Calculated properties

crystal; system; method; remark; result
ZnPS3 on arsenene; -; r2SCAN+rVV10 with HSE06 band edges; this method failed a lab check: barrier for holes; valence band lineup (arsenene measured from ZnPS3) 1.148 eV
two-layer Li2WSe4 slab; -; r2SCAN+rVV10; this method failed a lab check: work of separation; reversible work of separation per unit interface area 0.208 J m-2
diamond (111)–YIn3 interface; -; r2SCAN with HSE06 band edges; this method failed its lab check; "electron barrier height 4.08 eV; hole barrier height 1.22 eV"
Be (0001)/AlF3 (11−20) stack; -; r2SCAN+rVV10; -; vertical distance across the interface 2.89 angstrom
Ibam Ba2ZnBi2(010) on Aea2 Si2CN4(100); -; r2SCAN+rVV10 with HSE06 band edges; -; "valence band lineup (Ba2ZnBi2 measured from Si2CN4) 3.93 eV; conduction band lineup (Ba2ZnBi2 measured from Si2CN4) -1.81 eV"
cubic HoTl (110) on cubic InAs (110); -; r2SCAN+rVV10; -; "smallest cross-interface atomic separation 2.78 angstrom; interface dipole potential step ΔV -0.54 eV"
Rh(111) on ZrSiO4(101) (zircon structure); -; r2SCAN+rVV10; this method failed a lab check: a work of adhesion's change between two substrates; "interfacial cleavage energy 1.35 J m-2; work of adhesion (limited to the metal's work of cohesion) 1.35 J m-2; wetting angle 120 °"
tetragonal InBi (001) on tetragonal Ga2AsP (001) [zincblende (100)]; -; r2SCAN+rVV10; -; "smallest cross-interface atomic separation 2.69 angstrom; interface dipole potential step ΔV -0.26 eV"
PdZn on GaN(10-10); -; r2SCAN meta-GGA; -; interfacial energy σ 1.84 J m-2
Pt (001)/LiCl (001) stack; -; r2SCAN+rVV10; this method failed a lab check: a work of adhesion's change between two substrates; "interfacial cleavage energy 0.57 J m-2; work of adhesion (limited to the metal's work of cohesion) 0.57 J m-2; wetting angle 141 °"
orthorhombic PtGe (011) on orthorhombic Ta3N5 (001); -; r2SCAN+rVV10; this method failed a lab check: work of separation; work of separation (WoS) 1.56 J m-2
α-Ga2O3 (0001)–TaCr2 interface; -; r2SCAN meta-GGA; -; interfacial energy σ -1.74 J m-2
film of tetragonal MoSi2 (001) on monoclinic InTaO4 (010); -; r2SCAN+rVV10 with HSE06 band edges; this method failed a lab check: a barrier's change between two metals on one substrate; "electron barrier height 1.01 eV; hole barrier height 4.35 eV"
δ-Ni2Si (001) on cubic LaN (100); -; r2SCAN+rVV10; this method failed a lab check: work of separation; work of separation (WoS) 2.63 J m-2
SiGe (110)–Ti3SiC2 interface; -; r2SCAN with HSE06 band edges; this method failed its lab check; "electron barrier height 0.61 eV; hole barrier height 0.42 eV"
interface of MgSTe (62.5% Te) with InAsSb (25% Sb) grown on InAs(110); -; HSE06 + spin-orbit coupling; -; "valence band lineup (MgS0.375Te0.625 measured from InAs0.75Sb0.25) -1.341 eV; theoretical band gap E_g of MgS0.375Te0.625 2.767 eV; theoretical band gap E_g of InAs0.75Sb0.25 0.085 eV"
Bi-for-Ge/Si substitution at the NiSi0.5Ge0.5(10-1)/Si0.5Ge0.5(111) heterointerface; sheet concentration of 1.88×10¹⁴ atoms/cm²; r2SCAN meta-GGA; "an idealized interface; this method failed its lab check"; "dopant energy at the interface relative to that in bulk Si0.5Ge0.5 -1.03 eV; dopant energy at the interface relative to that in bulk NiSi0.5Ge0.5 -1.00 eV; E(dopant in NiSi0.5Ge0.5) − E(dopant in Si0.5Ge0.5) -0.03 eV; change in n-type Schottky barrier height (doped − undoped) -0.05 eV"
Ge substituting for Si at the PtSi(001)/Si(001) interface; sheet concentration of 0.84×10¹⁴ atoms/cm²; HSE06 hybrid DFT; "an idealized interface; the same calculation in r2SCAN failed its lab check"; "n-type Schottky barrier Φ_Bn 0.98 eV; Φ_Bp 0.17 eV"
ferroelectric orthorhombic HfO2 (100) on ferroelectric orthorhombic ZrO2 (100); -; r2SCAN+rVV10; -; "work of separation (WoS) 3.75 J m-2; smallest cross-interface atomic separation 2.13 angstrom; interface dipole potential step ΔV 0.18 eV"
Si (100)–Y5Si3 interface, with segregated Al; -; r2SCAN meta-GGA; -; interfacial energy σ 0.25 J m-2
Fe (110)/WO3 (010) stack; -; r2SCAN+rVV10; this method failed a lab check: a work of adhesion's change between two substrates; "interfacial cleavage energy 1.47 J m-2; work of adhesion (limited to the metal's work of cohesion) 1.47 J m-2; wetting angle 119 °"
Si in place of Ga at the interface of Pt(110) on β-Ga2O3(100); 1.89×10¹⁴ per cm²; HSE06 hybrid DFT; "a lone dopant may differ; an idealized interface; the same calculation in r2SCAN failed its lab check on Si and Ge"; "ΔE(X_Ga, bulk β-Ga2O3), referenced to the main interface site 1.06 eV; E(X_Ga, fourth atomic layer of β-Ga2O3) − E(X, main interface site) 0.31 eV; relative energy of a dopant substituting for Ga in the 2nd atomic layer of beta-Ga2O3 (main interface site = 0) 0.00 eV"
interface of β-(In0.25Ga0.75)2O3 with β-Al0.25In0.5Ga1.25O3 grown on β-Al0.25In0.5Ga1.25O3(010); -; a dielectric-dependent hybrid + spin-orbit coupling; -; "conduction band lineup (β-Al0.25In0.5Ga1.25O3 measured from β-(In0.25Ga0.75)2O3) 0.193 eV; theoretical band gap E_g of β-(In0.25Ga0.75)2O3 4.416 eV; theoretical band gap E_g of β-Al0.25In0.5Ga1.25O3 4.544 eV"
fcc Pt (110) on monoclinic ZnV2O6 (001); -; r2SCAN+rVV10; -; "smallest cross-interface atomic separation 2.02 angstrom; interface dipole potential step ΔV 0.30 eV"
H_i at the Pt(311)/GaN(10-10) interface; sheet concentration of 2.02×10¹⁴ atoms/cm²; r2SCAN meta-GGA; "the contact is strongly strained; the reference site may not be converged; a lone dopant may differ; an idealized interface; this method failed its lab check on Si and Ge"; "dopant energy at the interface relative to that in bulk GaN -3.39 eV; solute segregation energy ΔE_seg referenced to a bulk-like site in Pt -1.70 eV; partitioning energy (bulk Pt minus bulk GaN) -1.69 eV"
tetragonal Ca4Sb2O (001) on zircon-type ZrSiO4 (110); -; r2SCAN+rVV10; -; "work of separation (WoS) 0.54 J m-2; smallest cross-interface atomic separation 2.38 angstrom; interface dipole potential step ΔV 0.08 eV"
Ir(001) on Ca-ended CaZrO3(010) (orthorhombic perovskite structure); -; r2SCAN+rVV10 with HSE06 band edges; -; electron barrier height 2.36 eV
Sb (0001)/Mo2C (101) stack; -; r2SCAN+rVV10; -; vertical distance across the interface 1.99 angstrom
Ga2AsP (001)–Y interface; -; r2SCAN meta-GGA; -; interfacial energy σ -3.61 J m-2
Li (110)/α-silicon nitride-structured Si3N4 (0001) stack; -; r2SCAN+rVV10; this method failed its lab check; "interfacial cleavage energy 1.93 J m-2; work of adhesion (limited to the metal's work of cohesion) 1.10 J m-2; wetting angle 0 °"
Sc(0001) on B-ended ScB2(11−21) (aluminium diboride structure); -; r2SCAN+rVV10; -; "interfacial cleavage energy 4.66 J m-2; work of adhesion (limited to the metal's work of cohesion) 3.00 J m-2; wetting angle 0 °; vertical distance across the interface 1.54 angstrom"
InGaSb2–Ti0.7Hf0.3O1.45N0.36 interface; -; dielectric-dependent PBE0; "a learned potential made the glass; this method failed its lab check"; theoretical energy gap of the insulator 3.723 eV